Calculated properties

* TiCr5Ga2 (space group P-4m2, #115): r²SCAN rms vibrational amplitude of titanium along a single axis at T = 0 K 0.043 Å, rms vibrational amplitude of chromium along a single axis at T = 0 K 0.043 Å, rms vibrational amplitude of gallium along a single axis at T = 0 K 0.039 Å
* FePd5 (space group Cmmm, #65): r²SCAN rms vibrational amplitude of iron along a single axis at T = 0 K 0.045 Å, rms vibrational amplitude of palladium along a single axis at T = 0 K 0.036 Å
* hexagonal potassium silicofluoride: r²SCAN rms vibrational amplitude of potassium along a single axis at T = 0 K 0.062 Å, rms vibrational amplitude of silicon along a single axis at T = 0 K 0.048 Å, rms vibrational amplitude of fluorine along a single axis at T = 0 K 0.068 Å
* ordered MgSn0.5Ge0.5N2 (space group Pmn2_1, #31): r²SCAN rms vibrational amplitude of magnesium along a single axis at T = 0 K 0.049 Å, rms vibrational amplitude of tin along a single axis at T = 0 K 0.031 Å, rms vibrational amplitude of germanium along a single axis at T = 0 K 0.033 Å, rms vibrational amplitude of nitrogen along a single axis at T = 0 K 0.051 Å
* AuTaS2 (space group P-6m2, #187): r²SCAN rms vibrational amplitude of gold along a single axis at T = 0 K 0.039 Å, rms vibrational amplitude of tantalum along a single axis at T = 0 K 0.027 Å, rms vibrational amplitude of sulfur along a single axis at T = 0 K 0.042 Å
* TiSi2-type RuAl2: r²SCAN rms vibrational amplitude of ruthenium along a single axis at T = 0 K 0.031 Å, rms vibrational amplitude of aluminum along a single axis at T = 0 K 0.047 Å
* MgHg2 (space group I4/mmm, #139): r²SCAN rms vibrational amplitude of magnesium along a single axis at T = 0 K 0.073 Å, rms vibrational amplitude of mercury along a single axis at T = 0 K 0.043 Å
* Mg3Fe2O7 (space group Cmc2_1, #36): r2SCAN+U rms vibrational amplitude of magnesium along a single axis at T = 0 K 0.053 Å, rms vibrational amplitude of iron along a single axis at T = 0 K 0.037 Å, rms vibrational amplitude of oxygen along a single axis at T = 0 K 0.055 Å
* tau-Ti3Ni20B6: r²SCAN rms vibrational amplitude of titanium along a single axis at T = 0 K 0.042 Å, rms vibrational amplitude of nickel along a single axis at T = 0 K 0.038 Å, rms vibrational amplitude of boron along a single axis at T = 0 K 0.058 Å
* Rb2SrP2O7 (space group C2/c, #15): r²SCAN rms vibrational amplitude of rubidium along a single axis at T = 0 K 0.053 Å, rms vibrational amplitude of strontium along a single axis at T = 0 K 0.041 Å, rms vibrational amplitude of phosphorus along a single axis at T = 0 K 0.044 Å, rms vibrational amplitude of oxygen along a single axis at T = 0 K 0.067 Å
* monoclinic Nb6C5: r²SCAN rms vibrational amplitude of niobium along a single axis at T = 0 K 0.031 Å, rms vibrational amplitude of carbon along a single axis at T = 0 K 0.050 Å
* Ba3ZnTiWO9 (space group P6_3mc, #186): r²SCAN rms vibrational amplitude of barium along a single axis at T = 0 K 0.037 Å, rms vibrational amplitude of zinc along a single axis at T = 0 K 0.042 Å, rms vibrational amplitude of titanium along a single axis at T = 0 K 0.039 Å, rms vibrational amplitude of tungsten along a single axis at T = 0 K 0.028 Å, rms vibrational amplitude of oxygen along a single axis at T = 0 K 0.060 Å
* cesium indium diphosphate (space group P2_1/c, #14): r²SCAN rms vibrational amplitude of cesium along a single axis at T = 0 K 0.047 Å, rms vibrational amplitude of indium along a single axis at T = 0 K 0.034 Å, rms vibrational amplitude of phosphorus along a single axis at T = 0 K 0.041 Å, rms vibrational amplitude of oxygen along a single axis at T = 0 K 0.063 Å
* LuCuS2 (space group P3m1, #156): r²SCAN rms vibrational amplitude of lutetium along a single axis at T = 0 K 0.034 Å, rms vibrational amplitude of copper along a single axis at T = 0 K 0.052 Å, rms vibrational amplitude of sulfur along a single axis at T = 0 K 0.048 Å
* Zr3Cu4Ge2 (space group P-62m, #189): r²SCAN rms vibrational amplitude of zirconium along a single axis at T = 0 K 0.036 Å, rms vibrational amplitude of copper along a single axis at T = 0 K 0.043 Å, rms vibrational amplitude of germanium along a single axis at T = 0 K 0.037 Å
* YbAuIn (space group P-62m, #189): r²SCAN rms vibrational amplitude of ytterbium along a single axis at T = 0 K 0.037 Å, rms vibrational amplitude of gold along a single axis at T = 0 K 0.036 Å, rms vibrational amplitude of indium along a single axis at T = 0 K 0.040 Å